Simulation summary

SnGa2NiAg2La3 (space group Cm)
functional: HSE06 hybrid DFT
remark: doubtful: it includes the strain energy of another functional's geometry
E_form: -0.54 eV per atom